DFT results

Calculations on electrons in Na3BS3 (C2/c) with HSE06 + SOC yield a Seebeck coefficient at 300 K (doping 1e+18 per cm³) of -622 μV/K, a Seebeck coefficient at 300 K (doping 1e+19 per cm³) of -425 μV/K, a Seebeck coefficient at 300 K (doping 1e+20 per cm³) of -236 μV/K and a Seebeck coefficient at 300 K (doping 1e+21 per cm³) of -94 μV/K.

Calculations on holes in huntite-type erbium aluminium borate with HSE06 (remark: The holes are so heavy that they may hop rather than move in bands, which the calculation assumes) yield a Seebeck coefficient at 300 K (doping 1e+18 per cm³) of 832 μV/K, a Seebeck coefficient at 300 K (doping 1e+19 per cm³) of 634 μV/K, a Seebeck coefficient at 300 K (doping 1e+20 per cm³) of 436 μV/K and a Seebeck coefficient at 300 K (doping 1e+21 per cm³) of 237 μV/K.

Calculations on holes in calcium magnesium dioxide (Pnma) with r2SCAN + SOC yield a Seebeck coefficient at 300 K (doping 1e+18 per cm³) of 675 μV/K, a Seebeck coefficient at 300 K (doping 1e+19 per cm³) of 477 μV/K, a Seebeck coefficient at 300 K (doping 1e+20 per cm³) of 283 μV/K and a Seebeck coefficient at 300 K (doping 1e+21 per cm³) of 112 μV/K.

Calculations on holes in In2AgSbTe2 (Cmc21) with HSE06 + SOC yield a Seebeck coefficient at 300 K (doping 1e+18 per cm³) of 404 μV/K, a Seebeck coefficient at 300 K (doping 1e+19 per cm³) of 219 μV/K, a Seebeck coefficient at 300 K (doping 1e+20 per cm³) of 97 μV/K and a Seebeck coefficient at 300 K (doping 1e+21 per cm³) of 21 μV/K.

With r2SCAN + SOC, we obtain for holes in ZnAl2Se4 (Fd-3m) a Seebeck coefficient at 300 K (doping 1e+18 per cm³) of 668 μV/K, a Seebeck coefficient at 300 K (doping 1e+19 per cm³) of 470 μV/K, a Seebeck coefficient at 300 K (doping 1e+20 per cm³) of 275 μV/K and a Seebeck coefficient at 300 K (doping 1e+21 per cm³) of 91 μV/K.

With r2SCAN + SOC, we obtain for holes in Sn2SrO3 (Pcca) a Seebeck coefficient at 300 K (doping 1e+18 per cm³) of 649 μV/K, a Seebeck coefficient at 300 K (doping 1e+19 per cm³) of 452 μV/K, a Seebeck coefficient at 300 K (doping 1e+20 per cm³) of 265 μV/K and a Seebeck coefficient at 300 K (doping 1e+21 per cm³) of 110 μV/K.

With r2SCAN + SOC, we obtain for holes in SnCu2SeS2 (Cmc21) (remark: The undoped crystal's own electrons and holes change the coefficient by 10 μV/K or more up to 10¹⁹ per cm³ at 300 K, up to 10²⁰ at 600 K and up to 10²⁰ at 900 K, and the second set's often at heavier doping and lower temperature too. Those values, of which some even have their sign reversed, hang on the gap, and on giving electrons and holes the same relaxation time. r2SCAN usually makes a gap too narrow. HSE06 gives these bands a gap of 0.60 eV) a Seebeck coefficient at 300 K (doping 1e+18 per cm³) of -50 μV/K, a Seebeck coefficient at 300 K (doping 1e+19 per cm³) of 90 μV/K, a Seebeck coefficient at 300 K (doping 1e+20 per cm³) of 179 μV/K and a Seebeck coefficient at 300 K (doping 1e+21 per cm³) of 65 μV/K.

Calculations on holes in ZnLaPO (P4/nmm) with HSE06 + SOC yield a Seebeck coefficient at 300 K (doping 1e+18 per cm³) of 535 μV/K, a Seebeck coefficient at 300 K (doping 1e+19 per cm³) of 342 μV/K, a Seebeck coefficient at 300 K (doping 1e+20 per cm³) of 174 μV/K and a Seebeck coefficient at 300 K (doping 1e+21 per cm³) of 44 μV/K.

With r2SCAN + SOC, we obtain for electrons in double perovskite UCaSr2O6 (remark: The electrons are so heavy that they may hop rather than move in bands, which the calculation assumes) a Seebeck coefficient at 300 K (doping 1e+18 per cm³) of -799 μV/K, a Seebeck coefficient at 300 K (doping 1e+19 per cm³) of -600 μV/K, a Seebeck coefficient at 300 K (doping 1e+20 per cm³) of -402 μV/K and a Seebeck coefficient at 300 K (doping 1e+21 per cm³) of -198 μV/K.

Calculations on electrons in Sc2VO4(AsO4) (I-4m2) with r2SCAN + SOC yield a Seebeck coefficient at 300 K (doping 1e+18 per cm³) of -573 μV/K, a Seebeck coefficient at 300 K (doping 1e+19 per cm³) of -376 μV/K, a Seebeck coefficient at 300 K (doping 1e+20 per cm³) of -189 μV/K and a Seebeck coefficient at 300 K (doping 1e+21 per cm³) of -55 μV/K.

With r2SCAN + SOC, we obtain for electrons in RhSbS4 (C2/m) (remark: The undoped crystal's own electrons and holes change the coefficient by 10 μV/K or more up to 10¹⁸ per cm³ at 900 K, and the second set's often at heavier doping and lower temperature too. Those values hang on the gap, and on giving electrons and holes the same relaxation time. r2SCAN usually makes a gap too narrow. HSE06 gives these bands a gap of 1.69 eV) a Seebeck coefficient at 300 K (doping 1e+18 per cm³) of -672 μV/K, a Seebeck coefficient at 300 K (doping 1e+19 per cm³) of -474 μV/K, a Seebeck coefficient at 300 K (doping 1e+20 per cm³) of -278 μV/K and a Seebeck coefficient at 300 K (doping 1e+21 per cm³) of -98 μV/K.

Calculations on holes in Cu2SiTe2Se (Cmc21) with HSE06 + SOC yield a Seebeck coefficient at 300 K (doping 1e+18 per cm³) of 535 μV/K, a Seebeck coefficient at 300 K (doping 1e+19 per cm³) of 342 μV/K, a Seebeck coefficient at 300 K (doping 1e+20 per cm³) of 176 μV/K and a Seebeck coefficient at 300 K (doping 1e+21 per cm³) of 49 μV/K.

With HSE06 + SOC, we obtain for electrons in Sn2HgMgP4 (I-4) a Seebeck coefficient at 300 K (doping 1e+18 per cm³) of -211 μV/K, a Seebeck coefficient at 300 K (doping 1e+19 per cm³) of -71 μV/K and a Seebeck coefficient at 300 K (doping 1e+20 per cm³) of -39 μV/K.

With r2SCAN + SOC, we obtain for holes in ZrBa6S8 (Fm-3m) a Seebeck coefficient at 300 K (doping 1e+18 per cm³) of 694 μV/K, a Seebeck coefficient at 300 K (doping 1e+19 per cm³) of 497 μV/K, a Seebeck coefficient at 300 K (doping 1e+20 per cm³) of 304 μV/K and a Seebeck coefficient at 300 K (doping 1e+21 per cm³) of 124 μV/K.

Calculations on electrons in Zn3In2F8 (C2/m) with r2SCAN + SOC yield a Seebeck coefficient at 300 K (doping 1e+18 per cm³) of -558 μV/K, a Seebeck coefficient at 300 K (doping 1e+19 per cm³) of -363 μV/K, a Seebeck coefficient at 300 K (doping 1e+20 per cm³) of -189 μV/K and a Seebeck coefficient at 300 K (doping 1e+21 per cm³) of -62 μV/K.

Calculations on electrons in Sn2CsBr5 (I4/mcm) with r2SCAN + SOC yield a Seebeck coefficient at 300 K (doping 1e+18 per cm³) of -484 μV/K, a Seebeck coefficient at 300 K (doping 1e+19 per cm³) of -286 μV/K, a Seebeck coefficient at 300 K (doping 1e+20 per cm³) of -98 μV/K and a Seebeck coefficient at 300 K (doping 1e+21 per cm³) of -53 μV/K.

With r2SCAN + SOC, we obtain for holes in GaZn2AgTe4 (I-42m) a Seebeck coefficient at 300 K (doping 1e+18 per cm³) of 448 μV/K, a Seebeck coefficient at 300 K (doping 1e+19 per cm³) of 258 μV/K, a Seebeck coefficient at 300 K (doping 1e+20 per cm³) of 101 μV/K and a Seebeck coefficient at 300 K (doping 1e+21 per cm³) of 32 μV/K.

Calculations on holes in CaSr2Ba3Te6 (C2/m) with r2SCAN + SOC yield a Seebeck coefficient at 300 K (doping 1e+18 per cm³) of 464 μV/K, a Seebeck coefficient at 300 K (doping 1e+19 per cm³) of 272 μV/K, a Seebeck coefficient at 300 K (doping 1e+20 per cm³) of 110 μV/K and a Seebeck coefficient at 300 K (doping 1e+21 per cm³) of 27 μV/K.

Calculations on holes in chalcopyrite copper aluminum selenide with HSE06 + SOC yield a Seebeck coefficient at 300 K (doping 1e+18 per cm³) of 480 μV/K, a Seebeck coefficient at 300 K (doping 1e+19 per cm³) of 293 μV/K, a Seebeck coefficient at 300 K (doping 1e+20 per cm³) of 153 μV/K and a Seebeck coefficient at 300 K (doping 1e+21 per cm³) of 68 μV/K.

Calculations on holes in copper tantalum telluride (P-43m) with HSE06 + SOC yield a Seebeck coefficient at 300 K (doping 1e+18 per cm³) of 442 μV/K, a Seebeck coefficient at 300 K (doping 1e+19 per cm³) of 250 μV/K, a Seebeck coefficient at 300 K (doping 1e+20 per cm³) of 98 μV/K and a Seebeck coefficient at 300 K (doping 1e+21 per cm³) of 35 μV/K.

With HSE06 + SOC, we obtain for holes in 6H-carborundum a Seebeck coefficient at 300 K (doping 1e+21 per cm³) of 56 μV/K.

Calculations on holes in Na2PtH4 (I4/mmm) with HSE06 + SOC yield a Seebeck coefficient at 300 K (doping 1e+18 per cm³) of 713 μV/K, a Seebeck coefficient at 300 K (doping 1e+19 per cm³) of 515 μV/K, a Seebeck coefficient at 300 K (doping 1e+20 per cm³) of 317 μV/K and a Seebeck coefficient at 300 K (doping 1e+21 per cm³) of 125 μV/K.

Calculations on holes in InPt5P (P4/mmm) with r2SCAN + SOC (remark: The undoped crystal's own electrons and holes change the coefficient by 10 μV/K or more up to 10²⁰ per cm³ at 300 K, up to 10²¹ at 600 K and up to 10²¹ at 900 K, and the second set's often at heavier doping and lower temperature too. Those values, of which some even have their sign reversed, hang on the overlap, and on giving electrons and holes the same relaxation time. r2SCAN can close a real gap. HSE06 gives these bands no gap) yield a Seebeck coefficient at 300 K (doping 1e+18 per cm³) of 0 μV/K, a Seebeck coefficient at 300 K (doping 1e+19 per cm³) of 0 μV/K, a Seebeck coefficient at 300 K (doping 1e+20 per cm³) of 0 μV/K and a Seebeck coefficient at 300 K (doping 1e+21 per cm³) of 3 μV/K.

With r2SCAN + SOC, we obtain for electrons in BiScTeO6 (P-31c) a Seebeck coefficient at 300 K (doping 1e+18 per cm³) of -418 μV/K, a Seebeck coefficient at 300 K (doping 1e+19 per cm³) of -228 μV/K, a Seebeck coefficient at 300 K (doping 1e+20 per cm³) of -95 μV/K and a Seebeck coefficient at 300 K (doping 1e+21 per cm³) of -66 μV/K.